[r2SCAN meta-GGA] BeCN2 (P6_3cm): magnetic moment per atom = 0.00 μB/atom
[r2SCAN meta-GGA] YMo5ReSe8 (P1): magnetic moment per atom = 0.00 μB/atom
[HSE06 hybrid DFT] LuTi2O5F (Pnma): magnetic moment per atom = 0.00 μB/atom
[r2SCAN+rVV10] CsK2SnBS5 (P-1): magnetic moment per atom = 0.00 μB/atom
[r2SCAN+rVV10] SrZrRu3Sn2 (P4/nmm): magnetic moment per atom = 0.00 μB/atom
[r2SCAN+U] TlAl7Cr7HfSb8O48 (C2) (remark: the magnetic order is undecided): magnetic moment per atom = 0.19 μB/atom
[r2SCAN+D4] NbTe2Br2 (C2/m): magnetic moment per atom = 0.00 μB/atom
[DFT (PBEsol)] RaRhCu (Imma): magnetic moment per atom = 0.00 μB/atom